Computed values

Ge on Hf's site near the interface of monoclinic HfO2(001) on amorphous SiO2, site 0.5 Å inside monoclinic HfO<sub>2</sub>, counted from interface 2, coordinated to 7 O by TASK (remark: one site in one model; a metastable level in HSE06; includes a wider rearrangement of the stack; involves a charge at which the stack's own anions bond to each other; the same calculation in HSE06 missed its lab check) => trap energy above the monoclinic HfO<sub>2</sub> valence band, +2/+1 transition 0.75 eV